Crystal	Symmetry	Case	Theory	Remark	Mean atomic volume [Å^3/atom]
AlBNSb	P3m1	at 6 GPa	r2SCAN+rVV10	-	13.9
AgHfPd₆	Cmmm	P4/mmm atomic arrangement	r²SCAN	-	15.7
F₂O₃Te₂	P1̄	-	rev-vdW-DF2	-	14.2
Co₄Ir₃	R3m	-1% [11̄00] uniaxial strain	GGA-PBEsol	-	12.2
RbNaZn3O4	Cm	-	r²SCAN	-	13.8
ordered Sn₀.₅Ge₀.₅	Amm2	-1% [100] uniaxial strain	GGA-PBEsol	-	22.5
CuGaIrZn	I4̄m2	under biaxial strain of +1.2% in the (001) plane	r²SCAN	-	13.4
VSn2O6	P42/mnm	-	PET-OMat-S (machine-learned potential)	not the ground state	11.8
NbS₈WZr₂	Imm2	-	rVV10	-	21.1
ordered Rb₂Zn₀.₅Cd₀.₅Si₀.₅Sn₀.₅	Cm	-	GGA-PBEsol	-	36.6
MgRh4Al3	I4/mmm	-	r²SCAN	-	13.5
BaCu₂Pb₂Y	P3̄m1	-	MS-B86bl	-	26.6